Simulation summary

Formula; Space group; Theory; Remark; Result
RbAgF₂; R3̄m, #166; LDA; doubtful; hole effective mass (harmonic mean over directions) 3.712 m_e
MgPbZnSe3; P3m1; PBEsol+D3(BJ); -; hole effective mass (harmonic mean over directions) 0.562 m_e
AgY₂AsTe₂; I4̄m2, #119; LDA; -; hole effective mass (harmonic mean over directions) 0.606 m_e
gadolinium indate; R3̄c, #167; PBEsol; doubtful; hole effective mass (harmonic mean over directions) 1.365 m_e
PNO₂Br₆; C2/m, #12; mTASK; doubtful; hole effective mass (harmonic mean over directions) 0.995 m_e
tristrontium tungstate; C2/m, #12; PBEsol; -; "hole effective mass (harmonic mean over directions) 2.478 m_e; shear modulus (VRH average) 36.48 GPa; Hill-averaged Young's modulus 98.80 GPa; highest phonon frequency at q = 0 for the cell used in the calculation 794.6 cm⁻¹; Poisson's ratio (Hill) 0.354; isotropic aggregate VP 5.122 km s⁻¹"
AgCuCdSnS₄; I4̄, #82; r2SCAN; -; "hole effective mass (harmonic mean over directions) 0.257 m_e; highest phonon frequency at q = 0 for the cell used in the calculation 321.6 cm⁻¹"
CsSrP; P4/nmm; SCAN+rVV10; -; hole effective mass (harmonic mean over directions) 1.056 m_e
AlNbO4; F-43m; SCAN; doubtful; hole effective mass (harmonic mean over directions) 2.163 m_e
LiSrAs; P4/nmm, #129; PBEsol; doubtful; hole effective mass (harmonic mean over directions) 0.267 m_e
KCu3S2; P-3m1; PBEsol; -; "hole effective mass (harmonic mean over directions) 0.597 m_e; shear modulus (VRH average) 11.57 GPa; Hill-averaged Young's modulus 28.99 GPa; elastic modulus C11 47.25 GPa; elastic modulus C12 16.44 GPa"
ordered Mg₀.₇₅Zn₀.₂₅S₀.₅Te₀.₅; Pmm2, #25; PBEsol; doubtful; hole effective mass (harmonic mean over directions) 0.719 m_e
SiGe₂S₆; Fdd2, #43; r2SCAN; doubtful; hole effective mass (harmonic mean over directions) 3.133 m_e
Zr2SSe3; P-1; r2SCAN; -; hole effective mass (harmonic mean over directions) 0.313 m_e
Cs₄OBrI; I4mm, #107; SCAN+rVV10; doubtful; hole effective mass (harmonic mean over directions) 1.055 m_e
Ba₂CdAl₂O₆; C2/m, #12; HSE06; doubtful; hole effective mass (harmonic mean over directions) 1.428 m_e
Sc3Ga2N5; C2/m; r2SCAN; -; hole effective mass (harmonic mean over directions) 0.515 m_e
magnesium scandium selenide; R3̄m, #166; mTASK; -; hole effective mass (harmonic mean over directions) 1.281 m_e
LiZrRuBi; F4̄3m, #216; LDA (VWN); -; hole effective mass (harmonic mean over directions) 0.642 m_e
ordered SrCaMg₀.₅Cd₀.₅AsSb; Cm, #8; LDA; -; hole effective mass (harmonic mean over directions) 0.364 m_e
Ba₃HfSn₂O₉; P3̄m1, #164; LDA+U; doubtful; hole effective mass (harmonic mean over directions) 1.088 m_e
GaAl₄As₂N₃; C2, #5; LDA; -; hole effective mass (harmonic mean over directions) 1.054 m_e
magnesium titanium trioxide; Cmcm, #63; LDA; -; hole effective mass (harmonic mean over directions) 0.745 m_e
CoAsS₄; C2/m, #12; r2SCAN; -; hole effective mass (harmonic mean over directions) 0.891 m_e